Calculated properties

formula & case & functional & remark & Pt 4f7/2 binding energy (referenced to the Fermi level, calibrated to one measured line) [eV] & ΔBE(Pt 4f7/2) vs. the substrate peak [eV] & initial-state component of the Pt 4f7/2 binding energy shift with respect to the substrate line [eV] & core-hole screening contribution to the Pt 4f7/2 BE shift relative to the substrate signal [eV] \\
\hline
pristine Pt(111) & surface Pt atom (bonded to H and 9 Pt; 0.2 Å above the adsorbate-free surface's top heavy atom) beside reacted HBr (split into Br (on Pt) and H (on Pt)), at a coverage of 0.94/nm² & r2SCAN ΔSCF on r2SCAN+rVV10 geometries & other products may be lower & 71.66 & 0.60 & 0.13 & 0.47 \\